Calculated properties

crystal; space group; case; measured; functional; remark; specific surface energy [J m-2]
α-cristobalite SiO₂(001); -; film 5.3 angstroms in thickness; SiO2 (phase not stated): mean surface energy 0.287 J/m² (surface free energy in vacuo); optB88-vdW; doubtful: it includes the strain energy of another functional's geometry; 2.0
monoclinic Ag1 Cl3 Mg1(001); P2₁/m; film 17.7 angstroms in thickness; -; DFT-r2SCAN; doubtful: it includes the strain energy of another functional's geometry; 0.1
monoclinic Cd1 Hg1 Se3 Zn1(010); Cm; film 4.2 angstroms in thickness; -; DFT-HSE06; -; 0.2
tetragonal Mo1 W5(110); P4/mmm; film 6.7 angstroms in thickness; -; PET-OMAD-S (machine-learned potential); -; 3.5
Cu2GeS3; Cmc21; (110) surface, 11.1 Å film; -; DFT-HSE06; -; 0.4
tetragonal Ca1 Rh2 Si2(100); I4/mmm; film 6.1 angstroms in thickness; -; rVV10; -; 1.7
tetragonal N1 Nb1(110); I4₁md; film 4.1 angstroms in thickness; -; DFT (LDA); doubtful: it includes the strain energy of another functional's geometry; 3.2
monoclinic Ge1 Ni1 P3(010); Cc; film 5.3 angstroms in thickness; -; DFT-HSE06; doubtful: it includes the strain energy of another functional's geometry; 0.9
tetragonal Co1 Ni2 W1(100); I4/mmm; film 3.5 angstroms in thickness; -; DFT-HSE06; doubtful: it includes the strain energy of another functional's geometry; 2.9
InGa2P2Sb; Imm2; (010) surface, 4.1 Å film; -; DFT (LDA); doubtful: it includes the strain energy of another functional's geometry; 0.6
trigonal Ag2 Ca1 S2(112̄0); P3̄m1; film 6.2 angstroms in thickness; -; TM; doubtful: it includes the strain energy of another functional's geometry; 0.8
cubic Ca2 Pd1 Pt1(110); Fm3̄m; film 4.9 angstroms in thickness; -; BEEF-vdW; doubtful: it includes the strain energy of another functional's geometry; 0.7
Au2InSn; Pmmn; (100) surface, 4.2 Å film; -; DFT-r2SCAN; -; 0.6
trigonal Ba6 Cu1 Ni1(112̄0); P3̄1c; film 7.6 angstroms in thickness; -; DFT-HSE06; doubtful: it includes the strain energy of another functional's geometry; 0.4
orthorhombic Nb11 W1(001); Immm; film 4.9 angstroms in thickness; -; DFT-HSE06; doubtful: it includes the strain energy of another functional's geometry; 2.4
orthorhombic Au1 In1 Te3 Zr1(010); Cmcm; film 22.4 angstroms in thickness; -; PET-OMat-S (machine-learned potential); -; 0.0
tetragonal Cl4 Cs2 O2 Ru1(100); I4/mmm; film 14.5 angstroms in thickness; -; DFT-HSE06; -; 0.1
monoclinic Al3 Cu1 Y2(010); Cm; film 11.1 angstroms in thickness; -; DFT-PBEsol; -; 1.5
monoclinic ordered Cs₀.₂Rb₀.₈F(010); C2/m; film 6.0 angstroms in thickness; -; DFT (LDA); doubtful: it includes the strain energy of another functional's geometry; 0.5
orthorhombic In2 Ir1 Sr1(001); Cmcm; film 4.0 angstroms in thickness; -; DFT-PBEsol; -; 1.0
orthorhombic Ba1 Ga1 In2(010); Amm2; film 5.0 angstroms in thickness; -; r²SCAN+SOC; doubtful: it includes the strain energy of another functional's geometry; 0.5
rhombohedral Ga1 P1(0001); R3̄m; film 12.7 angstroms in thickness; Ga1 P1 (zinc-blende, F-43m): surface energy 1.9 J/m² ((110) face); DFT-r2SCAN; -; 1.7
tetragonal Al5 Ni2 Ti1(100); I4/mmm; film 3.9 angstroms in thickness; -; DFT-HSE06; doubtful: it includes the strain energy of another functional's geometry; 1.9
Mg2Ti4CN; P-3m1; (11-20) surface, 7.6 Å film; -; DFT (LDA); doubtful: it includes the strain energy of another functional's geometry; 2.2
trigonal Al1 Ba1 F6 Li1(112̄0); P312; film 5.1 angstroms in thickness; -; SCAN+rVV10; doubtful: it includes the strain energy of another functional's geometry; 0.6
CuMoO₄-III(001); -; film 11.6 angstroms in thickness; -; PET-OMat-S (machine-learned potential); not the ground state; 0.3
tetragonal Ag1 Ca1 Sr1(110); I4mm; film 10.7 angstroms in thickness; -; SCAN; doubtful: it includes the strain energy of another functional's geometry; 0.5
anti-rutile Ti₂N(001); -; film 7.5 angstroms in thickness; -; DFT-r2SCAN; -; 2.9
tetragonal Ag1 Mg1 Zr1(101); P4/nmm; film 12.6 angstroms in thickness; -; HSE12; doubtful: it includes the strain energy of another functional's geometry; 1.5
monoclinic K2 Li2 S4 Th1(010); C2/m; film 8.2 angstroms in thickness; -; HISS; doubtful: it includes the strain energy of another functional's geometry; 0.8
trigonal Be1 Se2 Te1 Zn2(112̄0); P3m1; film 8.0 angstroms in thickness; -; DFT-HSE06; -; 0.4
orthorhombic Ni2 P1 Pd1(010); Cmcm; film 8.3 angstroms in thickness; -; DFT-HSE06; doubtful: it includes the strain energy of another functional's geometry; 1.5